Simulation summary

| crystal | symmetry | theory | remark | bulk modulus [GPa] |
|---|---|---|---|---|
| VWMoPd | I4mm | PET-MAD-S 1.6 (machine-learned potential) | - | 206 |
| trigonal AlIn2B3P3Sb3 | No. 157 | HSE06 | - | 85 |
| monoclinic Ag6ZnGa5 | No. 12 | PBEsol | - | 95 |
| tetragonal Fr4OCl2 | No. 139 | PET-MAD-S 1.6 (machine-learned potential) | - | 19 |
| triclinic Fe2Sn13 | No. 2 | PBEsol | - | 60 |
| monoclinic Nb2WSiGe5 | No. 5 | PBEsol | - | 174 |
| tetragonal Zn2GeTe4 | No. 121 | PBEsol | - | 32 |
| monoclinic ScAu5 | No. 12 | PET-MAD-S 1.6 (machine-learned potential) | - | 112 |
| monoclinic Ge2SnTe4 | No. 12 | PBEsol | - | 38 |
| Ga5NP4 | Imm2 | GFN1-xTB (tight binding) | - | 71 |
| Cs2OsO4 | I-42m | PBEsol | - | 15 |
| rhombohedral NiAgAl3 | No. 160 | MACE-MPA-0 (machine-learned potential) | - | 95 |
| monoclinic BaTiV2O8 | No. 12 | r2SCAN | - | 55 |
| trigonal NiSnSb2 | No. 156 | SevenNet-0 (machine-learned potential) | doubtful: it relaxed to a cell whose proportions differ from the given one's by over 8% | 50 |
| orthorhombic MnV3Cr3Ru | No. 47 | PBEsol | - | 265 |
| monoclinic NbCrB8 | No. 12 | r2SCAN | - | 261 |
| monoclinic Mg5HfAu6 | No. 12 | MACE-MPA-0 (machine-learned potential) | - | 77 |
| trigonal La2Pd6In | No. 164 | PBEsol | - | 109 |
| CrMo2Co5 | Cmmm | PET-OMat-S (machine-learned potential) | - | 226 |
| rhombohedral MgSc4PdCu2 | No. 166 | PET-OMAD-S (machine-learned potential) | - | 82 |
| W5As4 | I4/m | PET-MAD-S 1.6 (machine-learned potential) | - | 169 |
| orthorhombic V2MoAl | No. 40 | PET-OMAD-S (machine-learned potential) | - | 176 |
| Ba2CrNbO6 | Fm-3m | HSE06 | not the ground state | 174 |
| Sc7Ga5Ge6O30 | P1 | MACE-MPA-0 (machine-learned potential) | - | 137 |
| monoclinic SrPb2I2Br4 | No. 6 | r2SCAN+rVV10 | - | 14 |
| orthorhombic Cs2AlH3F2 | No. 38 | r2SCAN | - | 23 |
| tetragonal Ba3Ru2O7 | No. 139 | PBEsol | doubtful | 119 |
| PtCu2Al | I-4m2 | PBEsol | - | 187 |
| orthorhombic Sr4RuGaO8 | No. 65 | PBEsol | not the ground state | 128 |
| rhombohedral V2Nb3Ta2C7 | No. 160 | SevenNet-0 (machine-learned potential) | - | 301 |
| orthorhombic YScTi2V2Ir4 | No. 21 | PBEsol | doubtful: it relaxed to a cell whose proportions differ from the given one's by over 8% | 175 |
| orthorhombic NbV3Rh4In2 | No. 38 | PBEsol | - | 189 |